Q: What does r²SCAN give for La5RuAg (C2/c)?
A: The resistivity times mean free path along worst axis is 44.4 ×10⁻¹⁶ Ω m².

Q: What does HSE give for CsNa4Cu3F12 (Im-3)?
A: The calculated band gap is 0.00 eV.

Q: What does r²SCAN give for LaPt₄Zn (F4̄3m)?
A: The plasma frequency is 4.00 eV, the rms Fermi velocity is 5.65 ×10⁵ m/s and the resistivity times mean free path is 18.5 ×10⁻¹⁶ Ω m².

Task: estimate the r²SCAN result for La₂Ag₃InGa₄ (P4̄m2).
Answer: electrons per atom (filled shells, La 5d) 2.1, band centre from the Fermi level (filled shells, La 5d) -2.09 eV, electrons per atom (filled shells, La 4f) 0.1, band centre from the Fermi level (filled shells, La 4f) -1.52 eV, electrons per atom (filled shells, Ag 4d) 9.7 and band centre from the Fermi level (filled shells, Ag 4d) -5.35 eV

Q: What does r²SCAN give for Pt7Bi (Fm-3m)?
A: The interband ε2 (3 eV) is 18 and the interband ε2 (5 eV) is 6.7.

Task: estimate the r²SCAN result for NbNi2Pd3 (Cmmm).
Answer: interband ε2 (3 eV) 20 and interband ε2 (5 eV) 7.8

Q: What does HSE give for CsBa₂Zn₂F₉ (R3m)?
A: The calculated band gap is 7.43 eV.

Q: What does r²SCAN give for Na₃CrV₂Se₆ (C2/m)?
A: The nearest neighbours (Cr–Se) is 2.56 Å, the nearest neighbours (V–Se) is 2.57 Å and the nearest neighbours (Na–Se) is 2.95 Å.

Task: estimate the r2SCAN+U result for Ni₅Sb(PO₄)₆ (R3).
Answer: mean Bader charge (Ni) 1.51 e, mean Bader charge (Sb) 3.25 e, mean Bader charge (P) 3.89 e and mean Bader charge (O) -1.42 e

Task: estimate the r²SCAN result for FeCo10B3 (Fm-3m).
Answer: formation energy -0.08 eV/atom

Task: estimate the HSE result for Na₂PH (Cmcm).
Answer: calculated least direct gap 2.20 eV and calculated band gap with spin-orbit coupling 2.19 eV

Task: estimate the r2SCAN+U result for bismuth chromite (R3̄c).
Answer: mean Bader basin volume (Bi) 16.5 Å³, mean Bader basin volume (Cr) 7.4 Å³ and mean Bader basin volume (O) 11.3 Å³

Task: estimate the r2SCAN+rVV10 result for C5H9N2NaO6 (P-1).
Answer: elastic constant (C45) -2.2 GPa, elastic constant (C46) 1.7 GPa and elastic constant (C56) -1.2 GPa

Task: estimate the r2SCAN+rVV10 result for the 119Sn Mössbauer spectrum of RbNpSnTe₃ (P2₁/m).
Answer: isomer shift against CaSnO3 or SnO2 (Sn) 2.87 mm/s, quadrupole splitting (Sn) 0.76 mm/s, field gradient Vzz (Sn) -8.89 ×10²¹ V/m² and field gradient's asymmetry (Sn) 0.42

Q: What does r²SCAN give for Ni₃Ga₂Al (P3̄m1)?
A: The mean interband ε2 from 800 to 2500 nm is 2.5.

Q: What does r²SCAN give for Li₅NI₂ (Immm)?
A: The hole mass (along a) is 3.2 m_e and the hole mass (along c) is 6.0 m_e.